* RbKPdBr2Cl2 in P2/m, #10: HSE06 hybrid DFT density 3.192 g/cm³, mean distance to the nearest neighbour 2.649 Å, lattice constant a 7.297 Å, lattice constant b 4.382 Å, lattice constant c 7.543 Å, β of the conventional cell 95.27 °